First-principles data

According to r²SCAN+rVV10 with HSE06 band edges, MgS (100) with a Sr3SnO (100) overlayer (remark: this method failed a lab check: a barrier's change between two metals on one substrate) has a barrier height ΦBn of 0.85 eV and a barrier height ΦBp of 2.98 eV.
According to r2SCAN meta-GGA, Cl as an interstitial at the interface of NiSi(100) on Si(111) (1.3×10¹⁴ per cm²) (remark: another sort of site lies lower; a lone dopant may differ; an idealized interface; this method failed its lab check) has an electron SBH of 0.43 eV and a φB,p of 0.34 eV.